Simulation summary

According to PBEsol on r2SCAN geometries, Sb_Zr substitutional defect in amorphous Ru50Zr50 (averaged over the different sites) (remark: the same calculation in r2SCAN missed its lab check; a learned potential made the glass; only 1 site gave a value; sites were chosen for an easy hop of the host's atom) has a vacancy-hop activation energy relative to Zr self-diffusion (migration barrier difference minus binding energy) of -0.30 eV.

At the binary-encounter-Bethe (BEB) theory on G0W0 levels//ωB97X-D3(BJ) level, gaseous Sc(SH)3 (name: tris(sulfanyl)scandium) (remark: not checked against measurements) shows a total electron-impact ionization cross section Q_ion(100 eV) of 15.5 Å², a total electron-impact ionization cross section Q_ion(200 eV) of 11.6 Å², a total electron-impact ionization cross section Q_ion(500 eV) of 6.53 Å² and a total electron-impact ionization cross section Q_ion(1000 eV) of 3.89 Å².

According to optB88-vdW//rev-vdW-DF2, the reaction Ti(cyclo[CCHCHCHCHCH])(C6H6)* → Ti(C6H6)* + cyclo[CCHCHCHCHCH]* on Si-terminated TiSi(210) (axes b < c < a) (remark: the same calculation in rev-vdW-DF2 missed its lab check; an adsorbate's ring lies on the surface, and has nearly left its metal; the saddle has no imaginary mode on a rigid slab) has an E_TS − E_IS, with the adsorbed reactant as initial state of 0.32 eV.

According to HSE06, La(Zr)–Cl(O) in baddeleyite (ZrO2) (charge +1, spin 1/2, on the O site with 3 Zr at a mean 2.09 Å, about C1 symmetry, nucleus: Cl with 2 O at 2.35 to 2.68 Å, 3 Zr at 2.49 to 2.97 Å and 1 La at 2.84 Å, part of the defect, 2.35 Å from the atom with the most spin) (remark: this charge is never the stable one; the isotropic part lacks core polarization; in a test radical the isotropic part was over 25% off the all-electron value) has a ³⁵Cl principal hyperfine coupling constant of smallest magnitude of 42.7 MHz, a ³⁵Cl A-tensor eigenvalue with the middle absolute value of 43.1 MHz and a largest-magnitude principal value of the ³⁵Cl hyperfine tensor of 127 MHz.